First-principles data

| compound | symmetry | system | theory | remark | result | experiment |
|---|---|---|---|---|---|---|
| GeSi<sub>2</sub> | Imm2 | -0.8% biaxial strain in the (001) plane | PBEsol | without LO-TO splitting | highest zone-center phonon frequency 484 cm-1 | - |
| ZrCaO<sub>2</sub>I<sub>2</sub> | P4mm | - | PBEsol | - | mean electron effective mass 0.76 m_e | - |
| LaAgOS | P3m1 | +1.2% uniaxial strain along [1-100] | PBEsol | - | lattice constant a 4.160 Å; lattice constant c 5.778 Å; density 5.719 g/cm³; mean distance to the nearest neighbour 2.385 Å; shortest distance from La to its first shell of neighbours 2.377 Å; longest distance from La to its first shell of neighbours 2.411 Å | unstrained LaAgOS (P4/nmm): density 6.3 g/cm³ (directly measured, not from X-ray cell, measured density) |
| NiSi (nickel monosilicide) | P6<sub>3</sub>/mmc | started as wurtzite | PBEsol | - | calculated band gap 0.00 eV | NiSi (Pnma): band gap 0 eV (metallic, no gap) |